Sc2AlInSe6 [Cm] by PET-MAD-S 1.6+D3(BJ) (machine-learned potential) → highest zone-center phonon frequency of the computed cell 363.3 cm-1